Calculations on Na2VPN4 (space group I-4) with r2SCAN yield a ρ of 3.09 g/cm³, a formation energy with respect to competing phases of 4 meV atom⁻¹ and an E_coh per atom of 4.52 eV atom⁻¹.

With r²SCAN+rVV10, we obtain for tetragonal Cs2CaH4 (space group I4/mmm, No. 139) a volume of 23 Å³/atom.